Task: estimate the revTPSS result for FeSi4As2P2 (#1) (remark: doubtful: it includes the strain energy of another functional's geometry).
Answer: energy of mixing ΔE_mix (reference states: FeSi4P4 and FeSi4As4, both in space group P1) 13.22 meV per atom